1. (001) surface of CuCl2, reaction Cu* + 2 Cl* + 2 CNCH3(g) → Cu vacancy + CuCl2(CNCH3)2(g) at a top Cu atom (originally bonded to 4 Cl), periodic surface cell, 1.67 nm² in area: r2SCAN+rVV10 (remark: not checked against measurements; a lower magnetic state may exist) net reaction energy per atom removed 1.35 eV
2. non-crystalline ZrF4, reaction Zr* + 4 F* + H2(g) → Zr vacancy + ZrHF3(g) + HF(g) at a top Zr atom (originally bonded to 6 F), periodic surface cell, 1.39 nm² in area: rev-vdW-DF2//r2SCAN+rVV10 (remark: r2SCAN+rVV10 missed its lab check on which materials etch; one site of one small amorphous model) net reaction energy per atom removed 4.59 eV
3. chlorinated monoclinic HfO2(-111), with 9.2 Cl per nm², reaction Hf* + 4 Cl* + 4 CH3COOH(g) → Hf vacancy + Hf(CH3COO)4(g) + 4 HCl(g) at a top Hf atom (originally bonded to 4 O and 3 Cl), 1.31 nm² cell: r2SCAN+rVV10 (remark: this method missed its lab check on which materials etch; includes the strain of a crowded layer; may include a rearrangement of the surface) net reaction energy per atom removed 0.99 eV
4. (-111) surface of HfF4, reaction Hf* + 4 F* + 2 Al(CH3)3(g) → Hf vacancy + HfF2(CH3)2(g) + 2 AlF(CH3)2(g) at a top Hf atom (originally bonded to 6 F), periodic surface cell, 1.78 nm² in area: rev-vdW-DF2//r2SCAN+rVV10 (remark: r2SCAN+rVV10 missed its lab check on which materials etch) net reaction energy per atom removed 2.71 eV